DFT results

Rb2CrO4 [Pnma], (001) surface, ending in Rb over 2 O | DFT (r2SCAN) | mean tensile surface stress (τ11 + τ22)/2: 0.1 N/m
Pt₈Ti [I4/mmm], (301) surface plane, Pt8Ti-terminated, with Pt8Ti beneath | DFT (r2SCAN) | mean tensile surface stress (τ11 + τ22)/2: 4.3 N/m
In₂PtSr [Cmcm], (001) surface plane, In-terminated, with SrPt beneath | DFT (r2SCAN) | mean tensile surface stress (τ11 + τ22)/2: 0.6 N/m
Ni₂SnZr₂ [P4/mbm], (201) surface plane, Ni-terminated, with Zr beneath | DFT (r2SCAN) | mean tensile surface stress (τ11 + τ22)/2: 2.1 N/m
Mg₂NbRh₃ [P3̄m1], (0001) surface plane, terminated by a half layer of Rh, with Mg beneath | DFT (r2SCAN) | mean tensile surface stress (τ11 + τ22)/2: 1.7 N/m
Ni₇Zr₂ [C2/m], (110) surface plane, terminated by a half layer of Ni, with Zr, Ni and Ni beneath | DFT (r2SCAN) | mean tensile surface stress (τ11 + τ22)/2: 1.4 N/m
In₆Mg₅Sn [Immm], (001) surface plane, MgIn₂-terminated, with Mg beneath | DFT (r2SCAN) | mean tensile surface stress (τ11 + τ22)/2: 1.6 N/m
Ag₂Sr₅Zn [I4/mcm], (110) surface plane, terminated by a half layer of Sr₂Zn₂, with 2 Sr beneath | DFT (r2SCAN) | mean tensile surface stress (τ11 + τ22)/2: 0.3 N/m